First-principles data

With r²SCAN on HSE06 geometries, we obtain for Be on Si's site next to Sc on Si's site in 4H-SiC in P63mc (4H polytype, charge 0, spin 1/2, on the quasi-cubic site of Si and the quasi-cubic site of Si, about C1 symmetry, nucleus: C with 1 C at 1.50 Å, 2 Si at 1.90 to 1.91 Å and 1 Be at 1.91 Å, with the most spin) (remark: in a test radical the isotropic part was over 25% off the all-electron value) an isotropic ¹³C hyperfine coupling constant of 30.7 MHz and a b(¹³C) (where A∥ = a + 2b) of 24.0 MHz.
Calculations on vanadium (V, which isn't a vacancy) on C's site in C in Fd-3m (charge -1, spin 1, about Td symmetry, nucleus: C with 4 C at 1.49 to 1.56 Å, 2.57 Å from the atom with the most spin, mean of 12 alike) with PBEsol on HSE06 geometries yield an isotropic ¹³C hyperfine coupling constant of 22.8 MHz, a b(¹³C) (where A∥ = a + 2b) of 1.29 MHz and a ∫(ρ↑ − ρ↓) dV over the atom's Voronoi cell of 0.019 electrons.